According to harmonic transition-state theory on r²SCAN+rVV10//rev-vdW-DF2, SiBr2(ads) → SiBr(ads) + Br(ads) on C54-TiSi2(131) (Si/Ti termination, a < b < c) (remark: the same calculation in rev-vdW-DF2 missed its lab check on barriers; a lower minimum than the products' lies just after the saddle; no saddle, as the path falls straight to the products; a reactant or product has no intact minimum) has a log10 of the reverse rate coefficient in s⁻¹ per surface site at 300 °C, for unit coverages of the reacting species of 13.1. According to ωB97X-D3(BJ), the product complex of the gas-phase protolysis RhCp(CO)2 + N2H4 → Rh(NH2NH)(CO)2 + CpH (multiplicity: singlet) has a molar entropy at 298 K and 1 bar referenced to the isolated reactants of -144.0 J/(mol K) and a Σq_Hirshfeld (atoms of reactant 1) of 0.02 e.